## 2L WSSe (SeWS–SWSe, AbA BcB stacking), P⊥ = 4 GPa, sites bottom → top, anions uppercase
rev-vdW-DF2 with spin-orbit coupling results
remark: not checked against measurements
valence-band splitting Δv(K) between the two highest bands: 140 meV
avg. ESP at upper-layer atoms minus avg. ESP at lower-layer atoms: -125.4 mV